When TaSiCSn (No. 156) is calculated with optB86b-vdW (remark: doubtful: it includes the strain energy of another functional's geometry), the formation enthalpy is 0.5 eV per atom.

We ran PBE on TaNbN2 (No. 44) (+3% [001] uniaxial strain) (remark: doubtful) and found that its electronic density of states near the Fermi level (within about 0.2 eV) is 0.065 states/eV per atom.

When B2 ScAl (No. 221) (ε_biax = -2.4% in the (001) plane) is calculated with r2SCAN (remark: doubtful: differences from other cells or methods may come from unequal k-meshes, smearings or other settings), the lowest zone-centre optic mode frequency (negative when imaginary) is 294.8 cm⁻¹.

We ran r2SCAN on TiPt2CoSi4 (No. 6) (+1.5% [010] uniaxial strain) and found that its computed band-gap energy is 0.0 eV.